formula	space group	system	theory	remark	result
trigonal K6OSe2	P-3m1, no. 164	-	mTASK	-	onset of strong absorption (10 per μm) 6.726 eV; reflectance at 589 nm 5.134 %; refractive index at 589 nm 1.586; extinction coefficient at 589 nm 0.000; refractive index at 193 nm 1.987; extinction coefficient at 193 nm 0.048
HfNbS2Te2	P3m1	-	r²SCAN+rVV10	-	lattice constant a 3.654 Å; lattice constant c 12.83 Å; density 6.612 g/cm³; mean distance to the nearest neighbour 2.621 Å; mean distance from S to its 3 nearest neighbours 2.509 Å
NbSeSH	P3m1	3 + 3 superlattice	HSE06+D3(BJ)	-	mean electron mass 0.58 electron masses
cubic YbPdSb	F-43m, no. 216	-	r²SCAN	doubtful	density of states within about 0.4 eV of the Fermi level 5.468 states/eV per atom; Young's modulus (Hill average) 92.40 GPa; elastic constant C44 34.33 GPa; transverse speed of sound in a polycrystal 1.936 km/s; elastic Debye temperature 224.6 K
AlGaN2	R3m	1 + 1 superlattice	r²SCAN	-	elastic Debye temperature 755.1 K
orthorhombic Ti2ZnN	Cmcm, no. 63	-	SevenNet-0 (machine-learned potential)	-	volume 12.8 Å³ per atom
NbCoGe	Pnma	-	MACE-MPA-0 (machine-learned potential)	-	volume 14.3 Å³ per atom
CaTlSCl	-	freestanding sheet	LDA	doubtful	electron affinity 4.40 eV
Mo2RhCu5	Amm2	-	PET-OMat-S (machine-learned potential)	-	volume 13.2 Å³ per atom
NbSeTe	-	sheet	LDA	-	computed band gap 0.00 eV
Ti2SeS	P-3m1	2 + 2 superlattice	GGA-PBEsol	-	volume 15.3 Å³ per atom
ZrTl3Cd3	R-3m	1 + 1 superlattice	HSE	-	volume 25.5 Å³ per atom